| crystal | space group | theory | V/N [Å³ per atom] |
|---|---|---|---|
| Cs₃MoN₅W | #161 | hybrid DFT (HSE06) | 23.6 |
| NbW₃ | #223 | DFT (r2SCAN) | 16.7 |